Simulation summary

According to hybrid DFT (HSE06), Ti_Ga defect near the interface between amorphous HfO2 and the amorphous InGa3Zn2O8 beneath it (at a depth of 0.5 Å in amorphous InGa3Zn2O8 from interface 2, 4-fold coordinated by O) (remark: one site in one model; one charge is only metastable; the glass itself may hold the carrier; includes a wider rearrangement of the stack; not converged with the cell's size; includes rebonding) has a Franck–Condon (vertical) transition level from charge 0 to +1, above Ev of a-InGa3Zn2O8 of 2.16 eV, a reorganisation energy released in charge state +1 after vertical charge transition from 0 of 1.54 eV and a 1D configuration coordinate offset ΔQ, charge states +1/0 of 5.8 amu^½ Å.